crystal & functional & remark & result \\
\hline
Fm-3m Pt(111) on P-1 In4Sn3O12(001) & r2SCAN+rVV10 & this method failed a lab check: work of separation & interfacial work of separation 1.48 J m⁻² \\
hcp Er (0001) on top of rhombohedral Ni$_3$Se$_2$ (10-11) & r2SCAN+rVV10 & - & interfacial work of separation 3.05 J m⁻²; closest atomic contact across the interface 2.63 Å; work function difference (Er minus Ni$_3$Se$_2$) -1.15 eV \\
cubic AuZn (110) on top of orthorhombic Ge$_2$ON$_2$ (110) & r2SCAN+rVV10 & this method failed a lab check: work of separation & interfacial work of separation 1.78 J m⁻² \\
Pm-3m Ti3AlC(111) on Fm-3m CoSi2(111) & r2SCAN+rVV10 & - & interfacial work of separation 4.03 J m⁻²; closest atomic contact across the interface 2.42 Å; work function difference (Ti$_3$AlC minus CoSi$_2$) -0.81 eV \\
β-Ag$_2$MoO$_4$ (111) on top of rhombohedral YOF (0001) & r2SCAN+rVV10 & - & interfacial work of separation 0.57 J m⁻²; closest atomic contact across the interface 2.45 Å; potential step due to the interface dipole 0.01 eV \\
tetragonal TiH$_2$ (101) on top of cubic BaO (100) & r2SCAN+rVV10 & this method failed a lab check: work of separation & interfacial work of separation 0.92 J m⁻² \\
cubic GaN (110) on top of pyrochlore La$_2$Zr$_2$O$_7$ (110) & r2SCAN+rVV10 & - & interfacial work of separation 1.01 J m⁻²; closest atomic contact across the interface 1.89 Å; potential step due to the interface dipole 0.90 eV \\
R-3m NaN3(01-12) on P42/nmc HfO2(001) & r2SCAN+rVV10 & - & interfacial work of separation 0.76 J m⁻²; closest atomic contact across the interface 2.26 Å; potential step due to the interface dipole -2.08 eV \\
TaN-ended ε-Fe2N-type Ta$_2$N (11−21) with an Au (111) overlayer & r2SCAN+rVV10 & - & interfacial work of separation 3.08 J m⁻²; interfacial distance 2.26 Å \\
P63/mmc BaNiO3(11-20) on R-3m B(01-12) & r2SCAN+rVV10 & - & interfacial work of separation 3.59 J m⁻²; closest atomic contact across the interface 1.34 Å; potential step due to the interface dipole -0.94 eV \\
P-6m2 NbN(10-11) on Pnma Ir2Si(001) & r2SCAN+rVV10 & - & interfacial work of separation 4.49 J m⁻²; closest atomic contact across the interface 2.34 Å; work function difference (NbN minus Ir$_2$Si) -0.87 eV \\
P6/mmm YB2(11-20) on I4/mmm TiAl3(001) & r2SCAN+rVV10 & - & interfacial work of separation 3.02 J m⁻²; closest atomic contact across the interface 2.26 Å; work function difference (YB$_2$ minus TiAl$_3$) -1.22 eV \\
delafossite-type PtCoO$_2$ (11−20) with a CuPd (110) overlayer & r2SCAN+rVV10 & - & interfacial work of separation 2.46 J m⁻²; adhesion work (no more than twice the surface energy of the metal) 2.46 J m⁻²; Young's contact angle 75 deg; interfacial distance 1.96 Å \\
SnSe (100) (Pnma) on top of cubic GeTe (110) & r2SCAN+rVV10 & - & interfacial work of separation 0.38 J m⁻²; closest atomic contact across the interface 3.30 Å; potential step due to the interface dipole -0.12 eV \\
P43212 SiO2(101) on C2/m Gd3BiO3(100) & r2SCAN+rVV10 & - & interfacial work of separation 2.25 J m⁻²; closest atomic contact across the interface 1.61 Å; potential step due to the interface dipole 0.86 eV \\
Fm-3m La(111) on Pm-3m TiRu(111) & r2SCAN+rVV10 & - & interfacial work of separation 3.84 J m⁻²; closest atomic contact across the interface 2.49 Å; work function difference (La minus TiRu) -0.86 eV \\
rock salt-type TiN (001) with a Rh (111) overlayer & r2SCAN+rVV10 & - & interfacial work of separation 3.06 J m⁻²; adhesion work (no more than twice the surface energy of the metal) 3.06 J m⁻²; Young's contact angle 82 deg; interfacial distance 2.18 Å \\
P6/mmm NbAu2(10-11) on P63mc AlN(10-10) & r2SCAN+rVV10 & this method failed a lab check: work of separation & interfacial work of separation 2.73 J m⁻² \\
niobium monoxide-type NbO (110) with an Ir (111) overlayer & r2SCAN+rVV10 & this method failed its lab check & interfacial work of separation 3.73 J m⁻²; adhesion work (no more than twice the surface energy of the metal) 3.73 J m⁻²; Young's contact angle 74 deg \\
Au(111) on BAs(110) (zinc blende structure) & r2SCAN+rVV10 & this method failed its lab check & interfacial work of separation 1.45 J m⁻²; adhesion work (no more than twice the surface energy of the metal) 1.45 J m⁻²; Young's contact angle 80 deg \\
N-ended ε-Fe2N-type Ta$_2$N (−12−11) with an AgMg (110) overlayer & r2SCAN+rVV10 & - & interfacial work of separation 2.02 J m⁻²; adhesion work (no more than twice the surface energy of the metal) 2.02 J m⁻²; Young's contact angle 32 deg; interfacial distance 1.59 Å \\
N-ended ε-Fe2N-type Ta$_2$N (11−21) with a Cu (001) overlayer & r2SCAN+rVV10 & - & interfacial work of separation 2.27 J m⁻²; adhesion work (no more than twice the surface energy of the metal) 2.27 J m⁻²; Young's contact angle 83 deg; interfacial distance 1.50 Å \\
rhombohedral perovskite-type LaAlO$_3$ (10−10) with an In (101) overlayer & r2SCAN+rVV10 & this method failed a lab check: a work of adhesion's change between two substrates & interfacial work of separation 0.69 J m⁻²; adhesion work (no more than twice the surface energy of the metal) 0.69 J m⁻² \\
orthorhombic Ca$_2$SnO$_4$ (010) on top of orthorhombic Zn$_2$SnO$_4$ (001) [spinel (100)] & r2SCAN+rVV10 & - & interfacial work of separation 2.85 J m⁻²; closest atomic contact across the interface 2.05 Å; potential step due to the interface dipole -1.94 eV \\
wolframite-type MgWO$_4$ (010) with a Zn (0001) overlayer & r2SCAN+rVV10 & this method failed a lab check: a work of adhesion's change between two substrates & interfacial work of separation 0.43 J m⁻²; adhesion work (no more than twice the surface energy of the metal) 0.43 J m⁻²; Young's contact angle 105 deg \\
TiVSe$_4$ homobilayer & r2SCAN+rVV10 & this method failed a lab check: work of separation & work of adhesion 0.346 J m⁻² \\
Fm-3m Pt(110) on Cmc21 HfGeTe4(010) & r2SCAN+rVV10 & this method failed a lab check: work of separation & interfacial work of separation 1.86 J m⁻² \\
In(101) on MoB2(01−12) (rhombohedral MoB2 structure) & r2SCAN+rVV10 & - & interfacial work of separation 2.43 J m⁻²; adhesion work (no more than twice the surface energy of the metal) 1.03 J m⁻²; Young's contact angle 0 deg; interfacial distance 1.88 Å \\
cubic Yb (100) on top of tetragonal Ba$_3$SiO$_5$ (001) & r2SCAN+rVV10 & this method failed a lab check: work of separation & interfacial work of separation 0.97 J m⁻² \\
Au(001) on Pt-ended PtCoO2(0001) (delafossite structure) & r2SCAN+rVV10 & - & interfacial work of separation 3.95 J m⁻²; adhesion work (no more than twice the surface energy of the metal) 2.79 J m⁻²; Young's contact angle 0 deg; interfacial distance 2.34 Å \\
cubic Li$_2$Te (111) on top of InSe (0001) (P6$_3$/mmc) & r2SCAN+rVV10 & - & interfacial work of separation 0.23 J m⁻²; closest atomic contact across the interface 3.05 Å; potential step due to the interface dipole -0.14 eV \\
antifluorite K$_2$Te (111) on top of cubic PbS (100) & r2SCAN+rVV10 & - & interfacial work of separation 0.35 J m⁻²; closest atomic contact across the interface 3.12 Å; potential step due to the interface dipole -1.26 eV \\